monoclinic Ca₂La₂Al₃GaSi₄ (space group No. 8); HSE; volume 22.5 Å³ per atom
orthorhombic TiTa₃ (space group No. 71), at 8 GPa; PET-OMAD-S (machine-learned potential); volume 16.5 Å³ per atom
KLi2BiS4 (space group I-42m); GGA-PBEsol; volume 24.0 Å³ per atom
orthorhombic ScNiRh₂B₂ (space group No. 66); GGA-PBEsol; volume 11.7 Å³ per atom